DFT results

Ca₂Mg₃Sn₄ [Cmce] | r2SCAN | 450 nm reflectance 55 % | 550 nm reflectance 51 % | 633 nm reflectance 51 % | 650 nm reflectance 52 %
Ba₂Ni [P6₃mc] | r2SCAN+rVV10 | 450 nm reflectance 50 % | 550 nm reflectance 49 % | 633 nm reflectance 48 % | 650 nm reflectance 48 %
Sr₂Ag₁₇ [R3̄m] | r2SCAN | 450 nm reflectance 81 % | 550 nm reflectance 87 % | 633 nm reflectance 88 % | 650 nm reflectance 89 %
Fe₃Ni [P4/mmm] | r2SCAN | 450 nm reflectance 57 % | 550 nm reflectance 53 % | 633 nm reflectance 56 % | 650 nm reflectance 56 %
La₂RhSi₃ [P6/mmm] | r2SCAN | 450 nm reflectance 44 % | 550 nm reflectance 48 % | 633 nm reflectance 48 % | 650 nm reflectance 49 %
Zr₄GaPN₂ [P6̄m2] | r2SCAN | 450 nm reflectance 54 % | 550 nm reflectance 52 % | 633 nm reflectance 53 % | 650 nm reflectance 53 %
SrMgAu₂Sn [I4̄m2] | r2SCAN | 450 nm reflectance 51 % | 550 nm reflectance 63 % | 633 nm reflectance 62 % | 650 nm reflectance 62 %
LiRh2Si [Fm-3m] | r2SCAN | 450 nm reflectance 48 % | 550 nm reflectance 49 % | 633 nm reflectance 51 % | 650 nm reflectance 51 %
Sc₃Cu₉Ga₂ [Immm] | r2SCAN | 450 nm reflectance 46 % | 550 nm reflectance 59 % | 633 nm reflectance 68 % | 650 nm reflectance 69 %
Mg₂AgAl [Pmmm] | r2SCAN | 450 nm reflectance 83 % | 550 nm reflectance 87 % | 633 nm reflectance 85 % | 650 nm reflectance 84 %
Pd₇AgGa₂ [I4/mmm] | r2SCAN | 450 nm reflectance 52 % | 550 nm reflectance 57 % | 633 nm reflectance 58 % | 650 nm reflectance 59 %
La₃Mg₂Ag [P4/mmm] | r2SCAN | 450 nm reflectance 52 % | 550 nm reflectance 53 % | 633 nm reflectance 60 % | 650 nm reflectance 61 %
La₃PtNTe [P2₁/m] | r2SCAN+rVV10 | 450 nm reflectance 29 % | 550 nm reflectance 25 % | 633 nm reflectance 21 % | 650 nm reflectance 21 %
Ca₂AgIn₇ [P4̄m2] | r2SCAN | 450 nm reflectance 68 % | 550 nm reflectance 62 % | 633 nm reflectance 63 % | 650 nm reflectance 62 %
LaAgAl₄Ge₂ [R3̄m] | r2SCAN | 450 nm reflectance 51 % | 550 nm reflectance 54 % | 633 nm reflectance 51 % | 650 nm reflectance 50 %
ScPtCuAl [F4̄3m] | r2SCAN | 450 nm reflectance 35 % | 550 nm reflectance 47 % | 633 nm reflectance 65 % | 650 nm reflectance 66 %
Ti₂Pd₃Cu [P4mm] | r2SCAN | 450 nm reflectance 51 % | 550 nm reflectance 49 % | 633 nm reflectance 48 % | 650 nm reflectance 47 %
La₂NiSn [Pnma] | r2SCAN | 450 nm reflectance 46 % | 550 nm reflectance 49 % | 633 nm reflectance 51 % | 650 nm reflectance 51 %
ordered Ba₀.₅Sr₀.₅Mg₃ [Amm2] | r2SCAN | 450 nm reflectance 67 % | 550 nm reflectance 68 % | 633 nm reflectance 79 % | 650 nm reflectance 79 %
LaPt₂As₂ [I4/mmm] | r2SCAN | 450 nm reflectance 46 % | 550 nm reflectance 43 % | 633 nm reflectance 49 % | 650 nm reflectance 51 %
Ag2Au8In3 [C2/m] | r2SCAN | 450 nm reflectance 65 % | 550 nm reflectance 73 % | 633 nm reflectance 79 % | 650 nm reflectance 79 %
SrAs₂ [P2₁/m] | r2SCAN+rVV10 | 450 nm reflectance 36 % | 550 nm reflectance 35 % | 633 nm reflectance 38 % | 650 nm reflectance 39 %
Ca₈MgPd₂ [C2/m] | r2SCAN | 450 nm reflectance 54 % | 550 nm reflectance 69 % | 633 nm reflectance 73 % | 650 nm reflectance 74 %
La₆As₂PSe₃ [C2/m] | r2SCAN+rVV10 | 450 nm reflectance 28 % | 550 nm reflectance 24 % | 633 nm reflectance 16 % | 650 nm reflectance 14 %